Simulation summary

Within PBEsol ΔSCF on r2SCAN geometries, the Clᵢ–Ge_Si complex in Si (charge +1, atom: Cl with 2 Si at 2.14 Å, part of the defect) (remark: such values missed their lab check, which had only other elements; one k-point can split like atoms by about 0.3 eV) is found to have a core-level Cl 2p binding-energy shift (relative to interstitial Cl at charge +1) of -0.01 eV.
Within r2SCAN ΔSCF, the v_S–Cl_S complex in tungstenite (WS₂) (P6₃/mmc) (2H polytype, at the measured lattice, charge +1, atom: Cl with 3 W at 2.43 Å, part of the defect) (remark: such values missed their lab check, which had only other elements) is found to have a core-level Cl 2p binding-energy shift (relative to Cl on S's site at charge +1) of 0.00 eV, an initial-state part of the Cl 2p shift (relative to Cl on S's site at charge +1) of 0.00 eV and a final-state (screening) part of the Cl 2p shift (relative to Cl on S's site at charge +1) of 0.00 eV.
Cl on O's site next to interstitial H in monoclinic ZrO2 (P21/c) (charge 0, on the O site with 3 Zr at 2.05 to 2.16 Å, atom: Cl with 5 Zr at 2.44 to 3.19 Å and 9 O at 2.56 to 3.02 Å, part of the defect) was studied in HSE06 ΔSCF on r2SCAN geometries (remark: such values missed their lab check, which had only other elements), where its core-level Cl 2p binding-energy shift (relative to Cl on O's site at charge +1) equals -0.38 eV.
The O_S–Cl_S complex in 2H-MoS₂ (2H polytype, at the measured lattice, charge +1, atom: Cl with 3 Mo at 2.48 Å, 1 O at 2.74 Å and 6 S at 3.18 Å, part of the defect) was studied in r2SCAN ΔSCF (remark: such values missed their lab check, which had only other elements), where its core-level Cl 2p binding-energy shift (relative to Cl on S's site at charge +1) equals -0.13 eV, its initial-state part of the Cl 2p shift (relative to Cl on S's site at charge +1) equals -0.13 eV and its final-state (screening) part of the Cl 2p shift (relative to Cl on S's site at charge +1) equals 0.00 eV.
Within HSE06 ΔSCF on r2SCAN geometries, the Hᵢ–Cl_C complex in 4H-SiC (P6₃mc) (4H polytype, charge +2, on the C site with 4 Si at 1.89 Å, atom: Cl with 4 Si at 2.25 to 2.49 Å, part of the defect) (remark: such values missed their lab check, which had only other elements) is found to have a core-level Cl 2p binding-energy shift (relative to Cl on C's site at charge +3) of -0.68 eV.
The Cl_Se–Cl_Se complex in 2H-WSe₂ (2H polytype, at the measured lattice, charge 0, atom: Cl with 3 W at 2.52 to 2.53 Å and 6 Se at 3.24 to 3.25 Å, part of the defect) was studied in HSE06 ΔSCF on r2SCAN geometries (remark: such values missed their lab check, which had only other elements), where its core-level Cl 2p binding-energy shift (relative to Cl on Se's site at charge +1) equals -1.32 eV.
Within r2SCAN ΔSCF, the Cl_O–Cl_O complex in α-Al₂O₃ (R-3c) (charge +2, atom: Cl with 3 Al at 2.11 to 2.29 Å, 1 Cl at 2.65 Å and 4 O at 2.67 to 2.72 Å, part of the defect) (remark: such values missed their lab check, which had only other elements) is found to have a core-level Cl 2p binding-energy shift (relative to Cl on O's site at charge +1) of -0.67 eV, an initial-state part of the Cl 2p shift (relative to Cl on O's site at charge +1) of -0.65 eV and a final-state (screening) part of the Cl 2p shift (relative to Cl on O's site at charge +1) of -0.02 eV.